Calculated properties

Br_Ni in FM Ni(100) (site depth 1.7 Å) (Br shifts off the site during geometry optimization) was studied in rev-vdW-DF2 (remark: metastable, as the impurity lies over 1 eV lower away from the site), where its h_Br above the clean-surface top atomic plane equals -0.69 angstrom, its off-site relaxation distance of bromine equals 1.00 angstrom, its r(Br–nearest Ni) equals 2.26 angstrom, its QTAIM charge of Br equals -0.29 e, its shift in the total slab moment equals -1.9 μ_B and its maximum displacement of the host atoms equals 0.41 angstrom.